| Crystal | Symmetry | Case | Theory | Calculated energy gap [eV] |
|---|---|---|---|---|
| Cd2HgS2Te | Imm2 | +3% biaxial strain in the (010) plane, other dimensions held | B1WC | 0.80 |